Calculated properties

| crystal | space group | case | theory | remark | result |
|---|---|---|---|---|---|
| PtSSe | P3m1 | -3% biaxial strain in the (0001) plane | r²SCAN+rVV10 | - | E_strained − E_unstrained 21.62 meV/atom; half-trace of the in-plane stress tensor (compression negative) -5.681 GPa |
| rhombohedral InGeTe3 | R-3 | ε_biax = -1.5% in the (0001) plane | PET-MAD-S 1.6+D3(BJ) (machine-learned potential) | - | atomic volume 30.5 A^3/atom |
| Ba4Al2Ge2AsP | Pm | - | r²SCANh | doubtful | optical reflectivity at a wavelength of 589 nm 32.89 %; refractive index at a wavelength of 589 nm 3.385; absorption index k at 589 nm 0.973; refractive index at a wavelength of 193 nm 1.411 |
| tetragonal MgLa2CoC | P4/mmm | P = 2 GPa | DFT-r2SCAN | - | lattice parameter a 5.424 angstrom; cell parameter along the c axis 3.633 angstrom; mass density 5.795 g/cc; average nearest-neighbor distance ⟨dNN⟩ 2.464 angstrom; distance from magnesium to the closest atom in its first coordination shell 3.264 angstrom; maximum first-shell Mg–neighbour separation r_max 4.244 angstrom |
| orthorhombic K2Ru4As3P | Amm2 | - | DFT-r2SCAN | - | D(E) averaged from about 0.2 eV below to about 0.2 eV above EF 0.486 states/eV per atom |
| rhombohedral ScCuSO | R3m | - | LDA+U | - | computed band gap 1.13 eV |
| tetragonal YbTaO4 | I41/amd | - | DFT-HSE06 | - | C33 266.0 GPa; C44 6.11 GPa; Poisson's ratio (Voigt–Reuss–Hill average) 0.413 |
| tetragonal LaCoSiP | P4/nmm | lattice parameters set to LaIrSiP values | DFT-HSE06 | - | net magnetization 0.15 μ_B/atom |